Calculated properties

At the HSE06 level, Mn2Au3 (Fmmm) shows a DOS near EF (about ±0.4 eV) of 0.270 states/eV per atom and a maximum local spin moment of 4.447 μ_B. According to PBEsol, Ir substituting for W in WB (C2/c) (1 in 14) has a DOS near EF (about ±0.4 eV) of 0.389 states/eV per atom. According to LDA, Ga_Sn (site 2 of 3) in Sn3Si8C3 (Cm) (substituted fraction x = 1/9) (remark: doubtful: the cells may differ in a second way, such as a distortion that only some of them made, so their differences needn't come from the stated change) has a DOS near EF (about ±0.4 eV) of 0.192 states/eV per atom. At the HSE06 level, Li_Pd in kotulskite (palladium monotelluride) (substituted fraction x = 1/16) shows a DOS near EF (about ±0.4 eV) of 0.409 states/eV per atom. According to optB88-vdW, V_Hf (q = 0) in Hf4NiSi (P4/mcc) (24-atom host supercell) has a DOS near EF (about ±0.4 eV) of 0.964 states/eV per atom. According to TM, Ta3GeN (Cmcm) has a DOS near EF (about ±0.4 eV) of 0.431 states/eV per atom. According to PBEsol, V_N (q = 0) in Ti2PdN (P63/mmc) (32-atom host supercell) has a DOS near EF (about ±0.4 eV) of 0.791 states/eV per atom. At the LDA level, Bi_La (q = 0) in La2Pd2Bi (P4/mbm) (30-atom host supercell) shows a DOS near EF (about ±0.4 eV) of 0.599 states/eV per atom. At the WC level, V_Rh (q = 0) in SrMgRh2Ge2 (P4mm) (24-atom host supercell) shows a DOS near EF (about ±0.4 eV) of 0.451 states/eV per atom. At the WC level, Hf_Cu in TiCu2Al (Fm-3m) (substituted fraction x = 1/16) shows a DOS near EF (about ±0.4 eV) of 0.555 states/eV per atom. According to r2SCAN, I substituting for S in Sc4PSe2S (P2/m) (1 in 4) has a DOS near EF (about ±0.4 eV) of 0.485 states/eV per atom. At the LDA level, Pt2Ag (P2/m) shows a DOS near EF (about ±0.4 eV) of 0.965 states/eV per atom. At the PBEsol level, Ta5WRu6 (Immm) shows a DOS near EF (about ±0.4 eV) of 0.540 states/eV per atom. At the r2SCAN level, Na substituting for Ge in Cu2GeS3 (Imm2) (1 in 5) shows a DOS near EF (about ±0.4 eV) of 0.398 states/eV per atom. At the r²SCAN+rVV10 level, HfNbCoSi2 (C2/m) shows a DOS near EF (about ±0.4 eV) of 0.540 states/eV per atom. At the PBEsol level, Ta substituting for Al in Al (Fm-3m) (6.25% Ta) shows a DOS near EF (about ±0.4 eV) of 0.455 states/eV per atom. At the rev-vdW-DF2 level, Sn_Bi in Pt2BiSe3 (R-3m) (substituted fraction x = 1/4) shows a DOS near EF (about ±0.4 eV) of 0.421 states/eV per atom. At the rev-vdW-DF2 level, Ag_Mg in MgTa3B8 (P6/mmm) (substituted fraction x = 1/4) shows a DOS near EF (about ±0.4 eV) of 0.256 states/eV per atom. At the r2SCAN level, V_Sc (q = 0) in ScHf4In5 (P4/mmm) (40-atom host supercell) shows a DOS near EF (about ±0.4 eV) of 0.574 states/eV per atom. According to LDA, Cd_Ga in Zr2GaC (R-3m) (25% Cd substitution) has a DOS near EF (about ±0.4 eV) of 0.445 states/eV per atom. At the r2SCAN level, Nb_Ti (site 1 of 2) in Ti3Rh2NiGaAl2 (Amm2) (11.1% Nb substitution) shows a DOS near EF (about ±0.4 eV) of 0.481 states/eV per atom. At the OFR2 level, a neutral Ti vacancy (6-fold site) in Ti10PtSb5 (I422) (32-atom cell) shows a DOS near EF (about ±0.4 eV) of 0.977 states/eV per atom. At the HSE06 level, W_Sc (q = 0) in Ra2ScWO6 (Fm-3m) (40-atom host supercell) shows a DOS near EF (about ±0.4 eV) of 0.225 states/eV per atom. At the r2SCAN level, Sr2AgCu3P4 (P-4m2) shows a DOS near EF (about ±0.4 eV) of 0.338 states/eV per atom.